DFT results

rev-vdW-DF2//r2SCAN+rVV10 run on hydrogen-terminated (100) surface of Si₀.₅Ge₀.₅ (2×1 reconstruction, one H per dimer atom), reaction Si-H* + MgCp2 → Si-Mg(C5H5)* + CpH (ligand exchange on a hydrogen-ended surface), 1.22 nm² cell (remark: not checked against measurements; one random arrangement of the alloy) finished: ΔE_ads before reaction (negative if bound) = -0.44 eV, overall reaction energy, from separated reactants to separated products = 0.48 eV, reaction energy to the adsorbed product state, referenced to the separated reactants, before desorption = 0.18 eV, desorption energy of the gaseous product = 0.30 eV
RPBE//r2SCAN+rVV10 run on 2×1-reconstructed 3C-SiC(001) surface, otherwise fully H-terminated, reaction SiCl2(g) + CH3* → CH2(SiHCl2)* (insertion in a surface bond) at a surface Si atom, a neighbouring Si bears H, 1.52 nm² cell (remark: not checked against measurements) finished: ΔE_ads before reaction (negative if bound) = 0.25 eV, reaction energy with the separated reactants as the zero of energy, to the product = -0.98 eV
ωB97M-V//r2SCAN+rVV10 run on α-AlF3(01-12) at its sixfold site, ligand transfer F* + AlCl(CH3)2 → CH3* + AlFCl(CH3), which hands CH3 to a top Al atom (originally bonded to 6 F; already with 1 CH3 in place of as many F), 1.92 nm² cell (remark: not checked against measurements) finished: adsorption energy of the reactant in the initial state, negative when bound = -2.14 eV, reaction energy to the adsorbed products, referenced to the separated reactants, excluding desorption = -0.49 eV, overall reaction energy for the lowest-energy surface structure found, separated reactants to separated products = 1.15 eV
HSE06-D3(BJ)//r2SCAN+rVV10 with a ωB97M-V cluster correction run on diamond(100)-(2×1), with one F on each dimer atom, etch step (*C)2(*CF)CF + F(g) → (*C)(*CF)CF2 + *C• (F• breaking the C-C back bond), 1.01 nm² cell (remark: not checked against measurements) finished: adsorption energy of the reactant in the initial state, negative when bound = -0.02 eV, reaction energy with the separated reactants as the zero of energy = 2.02 eV